Computed values

According to RPBE, an ordered alloy with O on 1 of 16 Si sites in Si in Fd-3m (neutral Si15O cell of symmetry Imm2, in shear on (111) along [11-2], other stresses relaxed) (remark: not checked against measurements; the cell distorts with no load, and only one orientation of that was followed; earlier instabilities weren't tested) has an ideal shear strength τ_max (first peak of true stress vs. strain) of 6.47 GPa, a critical engineering shear strain at the stress peak of 28 % and a relative change in ideal shear strength τ_max vs. the pure host of -17.1 %.
At the RPBE level, a periodically ordered alloy containing 1 Be_Al per 8 Al lattice sites in AlN in P6_3mc, No. 186 (hexagonal wurtzite, P3m1-symmetric Al7BeN8 cell with no net charge, shear deformation in the (10-10)[-12-10] system, otherwise stress-free) (remark: not checked against measurements; earlier instabilities weren't tested) shows an ideal shear strength τ_max (first peak of true stress vs. strain) of 15.5 GPa, a critical engineering shear strain at the stress peak of 23.3 % and a relative change in ideal shear strength τ_max vs. the pure host of -14.0 %.
At the RPBE level, trigonal SiO2 in P3_121, No. 152 (α-quartz phase, sheared on the (01-11) plane in the [2-1-10] direction, remaining stresses relaxed to zero) (remark: the same calculation in r2SCAN missed its lab check; the indices depend on the axes' setting, which may be turned 180° about c from the usual one) shows an ideal shear strength τ_max (first peak of true stress vs. strain) of 14.6 GPa.
At the DFT (r2SCAN) level, hexagonal GaN in P6_3mc, No. 186 (WZ, (11-20)[0001] shear loading, other σ_ij = 0) (remark: this method missed its lab check; in r2SCAN an instability sets in before the peak) shows an ideal shear strength τ_max (first peak of true stress vs. strain) of 28.8 GPa and a normalized ideal shear strength τ_max/G of 0.298.